Simulation summary

gas-phase reaction HfCpCl3 + Si(OSiH3)3 → HfCpCl2 + SiCl(OSiH3)3, second reactant: a molecular model of an E′ centre, which is a threefold Si with an unpaired electron; surface modeled: silica / r2SCAN-D4//ωB97X-D3(BJ) (remark: not checked against measurements; strong spin-orbit coupling is left out) / heat of reaction ΔH at 298 K: -3.5 kJ mol⁻¹